First-principles data

| Compound | System | Functional | Remark | Thermochemical threshold E_th(0 K) [eV] |
|---|---|---|---|---|
| neutral loss of NH2 on electron ionization of gaseous TiCl2(NH2)2 (products: TiCl2(NH2)⁺ + NH2 + 2 e⁻) | - | r²SCAN-D4//ωB97X-D3(BJ) | not checked against measurements | 11.35 |
| e + WF2Cl2 → Cl + WF2Cl+ + 2e (dissociative ionization, gas phase) | - | CCSD(T)//ωB97X-D3(BJ) | not checked against measurements; a ground state's spin is unsure | 12.04 |
| dissociative electron ionisation of an isolated SiHFBr molecule giving neutral SiFBr, H⁺ and 2 outgoing electrons | - | ωB97M-V//ωB97X-D3(BJ) | not checked against measurements | 15.18 |
| gas-phase electron-impact dissociative ionization IrH(CO) + e⁻ → CO⁺ + IrH + 2e⁻ | - | B2GP-PLYP-D3(BJ)//ωB97X-D3(BJ) | not checked against measurements; includes a large, rough spin-orbit shift | 16.70 |
| gas-phase dissociative ionization e⁻ + GaH2(SiMe3) → GaH2⁺ + SiMe3 + 2 e⁻ | - | r²SCAN-D4//ωB97X-D3(BJ) | not checked against measurements | 9.93 |
| gas-phase dissociative electron attachment e⁻ + BH2(SMe) → BH(SMe) + H⁻ | - | CCSD(T)//ωB97X-D3(BJ) | not checked against measurements | 3.67 |
| the gas-phase dissociative ionization e⁻ + TaOCl → TaCl⁺ + O + 2 e⁻ | - | CCSD(T)//ωB97X-D3(BJ) | not checked against measurements; a large triples correction; a ground state's spin is unsure; lacks the spin-orbit correction | 15.41 |
| the gas-phase ion-pair formation e⁻ + CoOCl2 → CoOCl⁺ + Cl⁻ + e⁻ | - | CCSD(T)//ωB97X-D3(BJ) | not checked against measurements; some of this molecule's thresholds have a large triples correction; a ground state's spin is unsure; spin-contaminated | 9.27 |
| gas-phase dissociative ionization e⁻ + SnMe3(NMe2) → SnMe3⁺ + NMe2 + 2 e⁻ | - | ωB97M-V//ωB97X-D3(BJ) | not checked against measurements | 9.01 |
| the gas-phase dissociative electron attachment e⁻ + GaCl(AsH3) → Ga(AsH3) + Cl⁻ | - | CCSD(T)//ωB97X-D3(BJ) | not checked against measurements | 1.17 |
| the gas-phase dissociative ionization e⁻ + InMe2(NH3) → InMe2 + NH3⁺ + 2 e⁻ | - | ωB97M-V//ωB97X-D3(BJ) | not checked against measurements | 10.62 |
| gas-phase ion-pair formation e⁻ + LuMe2 → LuMe⁺ + CH3⁻ + e⁻ | - | r²SCAN-D4//ωB97X-D3(BJ) | not checked against measurements | 8.72 |
| the gas-phase dissociative electron attachment e⁻ + ScOBr → ScBr⁻ + O | - | PBE0-D3(BJ)//ωB97X-D3(BJ) | not checked against measurements | 5.81 |
| CClBr2⁻ formation by electron attachment to gas-phase CCl2Br2 with loss of a neutral chlorine atom | - | CCSD(T)//ωB97X-D3(BJ) | not checked against measurements | 0.60 |
| the gas-phase dissociative electron attachment e⁻ + MoO2Cl(OH) → MoO2Cl + OH⁻ | - | r²SCAN-D4//ωB97X-D3(BJ) | not checked against measurements | 3.05 |
| gas-phase ion-pair formation e⁻ + ZnMe(NCO) → ZnMe⁺ + NCO⁻ + e⁻ | - | B2GP-PLYP-D3(BJ)//ωB97X-D3(BJ) | not checked against measurements | 8.35 |
| the gas-phase dissociative electron attachment e⁻ + In(CH2SiMe3)Cl2 → InCl2⁻ + CH2SiMe3 | - | PBE0-D3(BJ)//ωB97X-D3(BJ) | not checked against measurements | -0.55 |
| the gas-phase dissociative ionization e⁻ + OiPr → iPr⁺ + O + 2 e⁻ | parent molecule: isopropoxyl radical | r²SCAN-D4//ωB97X-D3(BJ) | not checked against measurements | 11.34 |
| ion-pair production in the gas phase (e + HNO3 → H⁺ + NO3⁻ + e) | parent molecule: nitric acid | r²SCAN-D4//ωB97X-D3(BJ) | not checked against measurements | 14.03 |
| the gas-phase dissociative electron attachment e⁻ + TaF3Cl2 → TaF3Cl + Cl⁻ | - | PBE0-D3(BJ)//ωB97X-D3(BJ) | not checked against measurements | 0.63 |
| gas-phase ion-pair formation e⁻ + WCp(CO)2(NO) → WCp(CO)2⁺ + NO⁻ + e⁻ | - | ωB97M-V//ωB97X-D3(BJ) | not checked against measurements; far from the other functionals; a ground state's spin is unsure | 10.44 |
| gas-phase dissociative electron attachment e⁻ + WO2(OMe)2 → WO(OMe)2⁻ + O | - | ωB97M-V//ωB97X-D3(BJ) | not checked against measurements | 6.27 |
| e + CoOCl → Cl + CoO+ + 2e (dissociative ionization, gas phase) | - | ωB97M-V//ωB97X-D3(BJ) | not checked against measurements | 12.65 |
| OsOCl3⁻ formation by electron attachment to gas-phase OsOCl4 with loss of a neutral chlorine atom | - | B2GP-PLYP-D3(BJ)//ωB97X-D3(BJ) | not checked against measurements | -0.65 |